First-principles data

## SbAs2Se6 (C2/c, #15)
r2SCAN+rVV10 results
volume: 25.3 Å³ per atom

## Ta2CSe2 (P-3m1)
r2SCAN+D4 results
energy above competing phases: -64 meV/atom
states at Fermi level: 0.17 per eV per atom

## AuGa (Pnma)
PBEsol results
density: 12.74 g/cm³
states at Fermi level: 0.25 per eV per atom

## AlIrO3 (P6_3/mmc, #194), temperature: 300
r2SCAN results
lattice thermal conductivity along c at 300 K by the Boltzmann equation in r2SCAN: 38.98 W/(m K)

## Sn3O4 (P2_1/c, #14)
r2SCAN+rVV10 results
density: 6.18 g/cm³
energy above competing phases: 25 meV/atom
cohesive energy: 4.76 eV/atom

## Na2ZrO3 (C2/m, #12), spin-paired calculation
r2SCAN+U results
volume: 12.4 Å³ per atom

## Ac2MnO4 (P4_2/ncm, #138)
r2SCAN results
theoretical band gap: 0.57 eV

## β-GaSe
r2SCAN+D4 results
formation energy: -0.68 eV per atom
observed: GaSe (phase not stated): formation enthalpy = -35 kcal/mol (298 K, combustion calorimetry)